Computed values

Within r²SCAN, interstitial H next to interstitial H in HfO2 (Pca21) (in its lowest form at each charge) (remark: not checked against measurements) is found to have a lowest eigenvalue of the elastic dipole tensor in charge state 0 (positive for lattice expansion) of 6.5 eV, an intermediate eigenvalue of the elastic dipole tensor in charge state 0 (positive for lattice expansion) of 7.2 eV and a largest principal value of the elastic dipole tensor in charge state 0 (positive for lattice expansion) of 9.3 eV.
Within DD-r2SCAN, Li on Ga's site next to O on N's site in wurtzite GaN (P63mc) (in its lowest form at each charge) (remark: not checked against measurements) is found to have a lowest eigenvalue of the elastic dipole tensor in charge state 0 (positive for lattice expansion) of -0.7 eV, an intermediate eigenvalue of the elastic dipole tensor in charge state 0 (positive for lattice expansion) of 3.4 eV and a largest principal value of the elastic dipole tensor in charge state 0 (positive for lattice expansion) of 3.9 eV.